Simulation summary

4H hexagonal perovskite barium rhodate, (10-10) surface plane, terminated by half a plane of Ba2O2, with 2 O beneath by r2SCAN -> scalar surface stress ½ Tr f (positive if tensile) 0.3 N/m
tetragonal BaGaAlTe4 (#125), (100) surface plane, terminated by 2 Te, with BaGaAl beneath by r2SCAN+rVV10 -> scalar surface stress ½ Tr f (positive if tensile) 0.5 N/m
hexagonal Mg3In (#194), (0001) surface plane, Mg3In-terminated, with Mg3In beneath by r2SCAN -> scalar surface stress ½ Tr f (positive if tensile) 0.9 N/m
orthorhombic Sm3Os (#62), (010) surface plane, Sm-terminated, with SmOs beneath by r2SCAN -> scalar surface stress ½ Tr f (positive if tensile) 1.2 N/m
monoclinic SnSiS3 (#14), (110) surface plane, Sn-terminated, with 3 S beneath by r2SCAN+rVV10 -> scalar surface stress ½ Tr f (positive if tensile) -0.3 N/m
monoclinic V8Cr2Ir (#12), (010) surface plane, V8Cr2Ir-terminated, with V8Cr2Ir beneath by r2SCAN -> scalar surface stress ½ Tr f (positive if tensile) 2.9 N/m
Ca2Ni3 (Cmce), (010) surface, ending in Ca over Ni by r2SCAN -> scalar surface stress ½ Tr f (positive if tensile) 0.5 N/m
hexagonal HoPtIn (#189), (10-10) surface plane, Ho-terminated, with Pt beneath by r2SCAN -> scalar surface stress ½ Tr f (positive if tensile) 1.1 N/m